Simulation summary

When a neutral molybdenum vacancy defect (Vac$_\text{Mo}$) in α-molybdenum diboride in P6/mmm (24-atom supercell, B-rich conditions) is calculated with GGA-PBEsol, the formation energy E$_f$ is -0.6 eV.
We ran AM05 on a neutral tin vacancy defect (Vac$_\text{Sn}$) in rock-salt tin(II) telluride in Fm$\bar{3}$m (32-atom supercell, Te-rich conditions) (remark: doubtful: it includes the strain energy of another functional's geometry) and found that its formation energy E$_f$ is 0.1 eV.